DFT results

- Si(001)-(2×1):Cl, reaction H(g) + Cl* → HCl(g) (abstraction by a radical) at a surface Si atom, 2.36 nm² surface cell: transition-state theory on rev-vdW-DF2//r2SCAN+rVV10 (remark: r2SCAN+rVV10 missed its lab check on barriers) log rate (base 10, s⁻¹ per free site) with the gas at 1 Torr as the initial state, at 400 °C 5.3, log rate (base 10, s⁻¹ per free site) with the gas at 1 Torr as the initial state, at 600 °C 5.5
- α-cristobalite SiO2(101) with 4.9 single silanols per nm², reaction O-AlMe2* + NH3 → O-AlMe(NH2)* + CH4 (co-reactant's ligand exchange; following O-H* + AlMe3 → O-AlMe2* + CH4; the grafted Al is bonded to one O and one OH of the surface), 1.63 nm² cell: transition-state theory on HSE06-D3(BJ)//r2SCAN+rVV10 (remark: r2SCAN+rVV10 missed its lab check on barriers) log rate (base 10, s⁻¹ per free site) with the gas at 1 Torr as the initial state, at 300 °C 3.2, log rate (base 10, s⁻¹ per free site) with the gas at 1 Torr as the initial state, at 400 °C 3.1, log10 of the rate constant in s⁻¹ from the adsorbed state at 100 °C 0.0, log10 of the rate constant in s⁻¹ from the adsorbed state at 200 °C 2.4, log10 of the rate constant in s⁻¹ from the adsorbed state at 300 °C 4.0, log10 of the rate constant in s⁻¹ from the adsorbed state at 400 °C 5.0